We ran HISS on interstitial H in amorphous InGaZnO4 (mean over sites) (remark: a learned potential made the glass; not checked against measurements; only 19 of 64 sites gave a value; in r2SCAN it would probably ionise first at some sites; a larger cell would probably lower r2SCAN's barrier at most sites) and found that its minimum barrier for a single hop converting M–H to hydroxyl, q = -1 is 1.43 eV. When the dissociation of Rh(cyclo[C(CHCH3)CHCHCHCH])(COD)* into Rh(COD)* and cyclo[C(CHCH3)CHCHCHCH]* on the Rh(111) surface (cod: 1,5-cyclooctadiene) is calculated with rev-vdW-DF2 (remark: this method missed its lab check), the intrinsic activation energy of the surface step, from the adsorbed reactant is 0.05 eV. When interstitial H (charge -1; 7.5 Å into the Si0.75Ge0.25 from the Si0.75Ge0.25/SiO2 interface at the channel's lower face; nearest its centre are H at 0.0 Å, Si at 1.6 Å and Ge at 2.4 Å) in a stack of HfO2/SiO2 on strained Si0.75Ge0.25(001) with the in-plane lattice constant of Si is calculated with PBEsol on HSE06 geometries (remark: atoms' shifts narrowly missed their lab check; one small model of the interface; the alloy is an ordered stand-in), the initial-state ΔBE(Si 2p) due to the defect (single atom, higher ΔBE of 2 site types 4.5 Å from defect center) is -0.15 eV. We ran r2SCAN + a Boltzmann size-effect model on Al1 Mg1 Si1 (Pnma) (monocrystalline with (010) top facet, current flow along [100], zero surface specularity) (remark: not checked against measurements; its bulk resistivity comes from a calculation that missed its lab check) and found that its 295 K resistivity of a square nanowire, 5 nm × 5 nm cross-section is 139 micro-ohm cm, its 295 K resistivity of a square nanowire, 10 nm × 10 nm cross-section is 87.7 micro-ohm cm and its 295 K resistivity of a square nanowire, 20 nm × 20 nm cross-section is 61.3 micro-ohm cm. We ran scalar-relativistic CCSD(T) on an isolated pair of neutral Cu and Sn atoms (lowest electronic state found, relative to the separate atoms) (remark: not checked against measurements) and found that its potential energy of interaction with the atoms 1.4 Å apart is 24.08 eV, its potential energy of interaction with the atoms 1.5 Å apart is 14.83 eV, its potential energy of interaction with the atoms 1.6 Å apart is 8.851 eV, its potential energy of interaction with the atoms 1.8 Å apart is 2.175 eV, its potential energy of interaction with the atoms 2 Å apart is -0.618 eV and its potential energy of interaction with the atoms 2.2 Å apart is -1.682 eV. We ran LAK on r2SCAN geometries on an In atom (bonded to 6 O at 2.09 to 2.49 Å) in indium gallium oxide (amorphous, 1 In per 2 Ga) (pristine structure from quench run 1) (remark: such values missed their lab check, which had only other elements; a learned potential made the glass) and found that its nuclear quadrupole interaction constant C_Q(¹¹⁵In) is -282 MHz. We ran transition-state theory on optB88-vdW//r2SCAN+rVV10 on tetrakis(dimethylamido)hafnium adsorbed on clean (0001) surface of ruthenium (supercell area of 1.01 nm²) (remark: not checked against measurements; crowded by its periodic images) and found that its Arrhenius parameter E_a of molecular desorption at 250 °C is 3.20 eV, its log10 of the molecular desorption rate constant in s⁻¹ at 150 °C is -14.5, its log10 of the molecular desorption rate constant in s⁻¹ at 250 °C is -7.2, its log10 of the molecular desorption rate constant in s⁻¹ at 350 °C is -2.3 and its log10 of the molecular desorption rate constant in s⁻¹ at 450 °C is 1.3. When the reaction N-H* + RuCp2 → N-Ru(C5H5)* + CpH (RuCp2 = bis(cyclopentadienyl)ruthenium) at a full inhibitor layer of acetic acid (bound by AcOH + NH2* → C2H3O2* + NH3; 4.3 per nm²), less one molecule per cell, on NH2/NH-terminated amorphous Si3N4 (4.3 NH2/nm², 4.3 NH/nm²) (supercell area of 1.16 nm²) is calculated with HSE06-D3(BJ)//r2SCAN+rVV10 (remark: not checked against measurements; its edge-sharing tetrahedra may be unusually reactive; one patch of a glass that a learned potential made; the slab has a lower form), the apparent barrier (transition state vs. separated reactants) is 2.78 eV, the barrier height measured from the adsorbed state is 3.64 eV, the change in transition-state energy on inhibition, inhibited minus uninhibited, most favourable site on each surface is 0.93 eV, the final-state energy with products adsorbed, relative to reactants at infinite separation is 2.02 eV and the ΔE_r for non-interacting reactants going to non-interacting products is 2.46 eV. When gaseous WO(OH)2 (name: dihydroxooxotungsten) is calculated with binary-encounter-Bethe (BEB) theory on Hartree-Fock orbitals with an ωB97M-V threshold (remark: not checked against measurements; Hartree-Fock's electronic state may differ from DFT's), the total electron impact ionisation cross-section at 70 eV is 9.14 Å², the total electron impact ionisation cross-section at 100 eV is 9.24 Å², the total electron impact ionisation cross-section at 200 eV is 7.83 Å², the total electron impact ionisation cross-section at 500 eV is 4.86 Å² and the total electron impact ionisation cross-section at 1000 eV is 3.01 Å². When Ga1 Ni2 (P6_3/mmc) (r2SCAN-relaxed structure) is calculated with r2SCAN+SOC (remark: the lattice has imaginary phonons at 295 K in one or more functionals), the a-axis ρ₀λ figure of merit in the constant-mean-free-path approximation is 9.38 ×10⁻¹⁶ Ω m², the ρ₀λ product along c (constant mean free path approximation) is 24.1 ×10⁻¹⁶ Ω m² and the ρλ (constant λ, from direction-averaged σ) is 11.8 ×10⁻¹⁶ Ω m². We ran LAK on r2SCAN geometries on an O atom (bonded to 2 In and 2 Zn; 3.20 Å from the defect) at interstitial H (charge -1; as a hydroxyl; nearest metals Zn at 2.4 Å, Ga at 2.4 Å, Zn at 2.6 Å, Ga at 2.9 Å and Zn at 3.2 Å) in amorphous In-Ga-Zn oxide (In:Ga:Zn = 1:3:6) (remark: such values missed their lab check; a learned potential made the glass; it may ionize in a larger cell; metals trap two of the electrons, and in HSE06 such forms are almost never as stable as charge +1) and found that its ¹⁷O quadrupolar coupling constant C_Q is 2.38 MHz. We ran HSE06 on r2SCAN geometries on an O atom (bonded to 3 In and 1 Zn at 1.99 to 2.34 Å) in amorphous In-Ga-Zn oxide (In:Ga:Zn = 2:1:1) (defect-free, quenched sample 7) (remark: such values missed their lab check; a learned potential made the glass) and found that its ¹⁷O quadrupolar coupling constant C_Q is 3.60 MHz. When [Cu(H2O)4]⁺(aq) + C2H3N3(aq) ⇌ [Cu(C2H3N3)(H2O)2]⁺(aq) + 2 H2O (ligand, in any protonation state: 1,2,4-triazole) is calculated with PBE0-D3(BJ)/SMD//B3LYP-D4 with no outer waters (remark: the same calculation in ωB97M-V/SMD missed its lab check; the method's mean absolute error on like measurements is 8.8 log units), the log K for binding at 25 °C is 6.1. We ran rev-vdW-DF2//r2SCAN+rVV10 on the reaction SiH2CH3* → SiH(CH3)* + H* (decomposition of an adsorbed fragment; the group's H moves to a surface Si atom that is three or more bonds from its site, and its Si atom bonds to a surface Ge atom that is two bonds from its site) at the two atoms of one dimer (Si-SiH2CH3 and Si-H) on otherwise clean Si0.5Ge0.5(001)-(2×1) coherently strained to Si (−2.0% strain) (surface supercell of 2.36 nm²) (remark: r2SCAN+rVV10 missed its lab check on barriers; a spin crossing wasn't calculated; a state with two lone dangling bonds may have a lower, spin-polarized form; a structure isn't fully relaxed; one random arrangement of the alloy) and found that its energy barrier measured from the start of the path is 1.15 eV and its energy barrier of the reverse step is 0.94 eV. We ran rev-vdW-DF2 on an R-type MoS2 homobilayer switching from AbA BcB to AbA CaC stacking by interlayer sliding (4 GPa pressure applied perpendicular to the layers, first letter is the lowest site, anion sites in capitals) (remark: not checked against measurements; sensitive to the choice of valence shells) and found that its E_barrier for interlayer sliding is 39.53 meV per unit cell, its area-normalized sliding barrier is 4.561 meV/Å^2 and its maximum shear stress along the interlayer sliding path is 1253 MPa. When a complex of Ag at a substitutional site and an interstitial H atom in diamond cubic Si (Fd-3m) (charge -1, spin 1/2, about Cs symmetry, nucleus: Si with 4 Si at 2.35 to 2.36 Å, 3.8 Å from the atom with the most spin, mean of 2 alike, the higher in axial coupling's size of 2 such) is calculated with DD-PBE0 on HSE06 geometries (remark: not fully relaxed; the isotropic part lacks core polarization), the ²⁹Si Fermi contact term is -11.2 MHz and the A_dip(²⁹Si) (A∥ = A_iso + 2A_dip) is -2.14 MHz.